Simulation summary

baddeleyite-type HfO2, Al_{Hf}–H_{i} center, charge -1, spin 1/2, about C1 symmetry, nucleus: Hf with 7 O at 2.05 to 2.24 Å, 3.43 Å from the atom with the most spin | DD-PBE0 on HSE06 geometries (remark: hardly checked against measurements for such a metal; this charge is never the stable one; the orbital term is left out, and may be large; the isotropic part lacks core polarization) | ¹⁷⁷Hf Fermi contact hyperfine interaction: 20.4 MHz | axial part (A∥ − A_iso)/2 of the ¹⁷⁷Hf hyperfine tensor: -1.03 MHz